DFT results

Compound & Symmetry & Case & Method & Result & experiment \\
\hline
rhombohedral SrRuZnH$_{6}$ & #160 & at the lattice parameters of SrRuCdH$_{6}$ & DFT-r2SCAN & lowest optical phonon at the zone centre (negative if imaginary) -61.17 cm⁻¹ & - \\
orthorhombic HfO$_{2}$ (hafnia) & #31 & shear strain of +1.12% between the [100] and [010] directions & DFT-PBEsol & lowest optical phonon at the zone centre (negative if imaginary) 116.0 cm⁻¹; mean electronic relative permittivity 5.113; long-wavelength refractive index (mean over directions) 2.261 & unstrained HfO2 (phase not stated): electronic permittivity 4 (from refractive index squared), refractive index 1.95 (infrared) \\
monoclinic ordered As$_{2}$Se$_{1.5}$Te$_{1.5}$ & #8 & -3% biaxial strain parallel to (100) & PET-OMAD-S+D3(BJ) (machine-learned potential) & lowest optical phonon at the zone centre (negative if imaginary) 43.87 cm⁻¹ & - \\
triclinic CH$_{2}$N$_{4}$ & #1 & at p = 4 GPa & HSE06+D3(BJ) & lowest optical phonon at the zone centre (negative if imaginary) 148.7 cm⁻¹ & - \\
cubic NiCuTe & #216 & - & DFT (LDA) & lowest optical phonon at the zone centre (negative if imaginary) 126.8 cm⁻¹ & - \\
rhombohedral SrAl$_{2}$TiO$_{6}$ & #148 & - & DFT-r2SCAN & lowest optical phonon at the zone centre (negative if imaginary) 99.44 cm⁻¹; mean lattice thermal conductivity at 300 K 7.817 W/(m K); lattice thermal conductivity across the c axis at 300 K 9.288 W/(m K); mean lattice thermal conductivity at 300 K with a single isotope of each element 7.844 W/(m K) & - \\
orthorhombic ordered Sn$_{0.75}$Ge$_{0.25}$O$_{2}$ & #71 & - & DFT-PBEsol & lowest optical phonon at the zone centre (negative if imaginary) 95.63 cm⁻¹; mean lattice thermal conductivity at 300 K 22.50 W/(m K); mean lattice thermal conductivity at 300 K with a single isotope of each element 23.36 W/(m K) & - \\
tetragonal Hf$_{2}$SnSb$_{3}$ & #115 & under biaxial strain of +2.25% in the (100) plane, other dimensions fixed & DFT-r2SCAN & lowest optical phonon at the zone centre (negative if imaginary) 51.36 cm⁻¹ & - \\
D019 Fe$_{3}$Sn & - & +0.5% uniaxial strain parallel to [1-100] & PET-OMat-S (machine-learned potential) & lowest optical phonon at the zone centre (negative if imaginary) 108.1 cm⁻¹ & - \\
rhombohedral ZnAlSbTe & #160 & - & DFT-PBEsol & lowest optical phonon at the zone centre (negative if imaginary) 43.80 cm⁻¹ & - \\
tetragonal ordered Cs$_{0.5}$Li$_{0.5}$I & #129 & - & DFT-PBEsol & lowest optical phonon at the zone centre (negative if imaginary) 20.72 cm⁻¹; mean electronic relative permittivity 3.379; long-wavelength refractive index (mean over directions) 1.838; birefringence (extraordinary less ordinary index) -0.043 & - \\
tetragonal Ag$_{5}$Al & #123 & - & vdW-DF-C09 & lowest optical phonon at the zone centre (negative if imaginary) 66.58 cm⁻¹ & - \\
monoclinic Na$_{2}$NiZnO$_{4}$ & #10 & - & DFT-PBEsol & lowest optical phonon at the zone centre (negative if imaginary) 132.1 cm⁻¹ & - \\
trigonal In$_{3}$Ga$_{3}$P$_{4}$Sb$_{2}$ & #156 & shear strain of +4.5% between the [11-20] and [1-100] directions & DFT-PBEsol & lowest optical phonon at the zone centre (negative if imaginary) 25.34 cm⁻¹ & - \\
rhombohedral ordered InSe$_{0.75}$S$_{0.25}$ & #160 & - & HSE06+D3(BJ) & lowest optical phonon at the zone centre (negative if imaginary) 22.90 cm⁻¹ & - \\
tetragonal AuNi$_{5}$Sn$_{2}$ & #139 & - & SevenNet-l3i5 (machine-learned potential) & lowest optical phonon at the zone centre (negative if imaginary) 40.54 cm⁻¹ & - \\